Computed values

## Al5GaSi6P6 (Cm)
hybrid DFT (HSE06) results
ΔE_mix vs. R3m AlSiP and R3m GaSiP: -2.537 meV/atom